First-principles data

When CrC16S7F48 (space group P1) is calculated with r²SCAN+rVV10, the shear modulus G is 5 GPa and the E-modulus is 12 GPa.
We ran DFT-r2SCAN on Ba2TiO4 (space group I4/mmm) and found that its shear modulus G is 58 GPa and its E-modulus is 148 GPa.
When Ag2Si2O5 (space group I4/mcm) is calculated with DFT-r2SCAN, the shear modulus G is 12 GPa and the E-modulus is 34 GPa.
We ran DFT-r2SCAN on Sc4Cu7Be (space group P-3m1) and found that its shear modulus G is 51 GPa and its E-modulus is 132 GPa.
We ran DFT-r2SCAN on Sr2BN2Br (space group R-3m) and found that its shear modulus G is 17 GPa and its E-modulus is 47 GPa.
We ran DFT-r2SCAN on HgMnTe3O12 (space group P2) and found that its shear modulus G is 25 GPa and its E-modulus is 67 GPa.
We ran r²SCAN+rVV10 on RbY2Te3 (space group P6_3/mmc) and found that its shear modulus G is 21 GPa and its E-modulus is 54 GPa.
When Ba7AgGa5Se15 (space group P31c) is calculated with r²SCAN+rVV10, the shear modulus G is 15 GPa and the E-modulus is 40 GPa.
When TiAl2Ge (space group I4/mmm) is calculated with DFT-r2SCAN, the shear modulus G is 82 GPa and the E-modulus is 199 GPa.
We ran r²SCAN+U on Mg3Ni4MnO8 (space group I4/mmm) and found that its shear modulus G is 112 GPa and its E-modulus is 280 GPa.
We ran r²SCAN+rVV10 on W3Te4Se2 (space group C2/c) and found that its shear modulus G is 32 GPa and its E-modulus is 76 GPa.
We ran DFT-r2SCAN on GaCrO4 (space group C2/m) and found that its shear modulus G is 29 GPa and its E-modulus is 76 GPa.
We ran r²SCAN+rVV10 on Ta3W2Sb (space group P4/nmm) and found that its shear modulus G is 41 GPa and its E-modulus is 110 GPa.
We ran DFT-r2SCAN on Mn10Zn2C5 (space group C2/m) and found that its shear modulus G is 77 GPa and its E-modulus is 193 GPa.
We ran DFT-PBEsol on MnCo (space group P4/mmm) and found that its shear modulus G is 166 GPa and its E-modulus is 402 GPa.
We ran DFT-r2SCAN on BiB7O12 (space group P1) and found that its shear modulus G is 23 GPa and its E-modulus is 56 GPa.
When Cs3VO3(O2) (space group Cm) is calculated with DFT-r2SCAN, the shear modulus G is 10 GPa and the E-modulus is 27 GPa.
When Li6MgTe4 (space group Fd-3m) is calculated with r²SCAN+rVV10, the shear modulus G is 14 GPa and the E-modulus is 35 GPa.
We ran r²SCAN+rVV10 on GeSe (space group Pnma) and found that its shear modulus G is 19 GPa and its E-modulus is 46 GPa.
We ran r²SCAN+rVV10 on Ag3InF6 (space group R-3) and found that its shear modulus G is 11 GPa and its E-modulus is 29 GPa.
We ran r²SCAN+U on Ca4Fe14O25 (space group C2) and found that its shear modulus G is 64 GPa and its E-modulus is 169 GPa.
When BaCuBe12 (space group Fm-3c) is calculated with DFT-r2SCAN, the shear modulus G is 82 GPa and the E-modulus is 188 GPa.
When BeMoN2 (space group P63mc) is calculated with DFT-r2SCAN, the shear modulus G is 186 GPa and the E-modulus is 460 GPa.
When W7ReSi4 (space group P4/mmm) is calculated with DFT-r2SCAN, the shear modulus G is 182 GPa and the E-modulus is 450 GPa.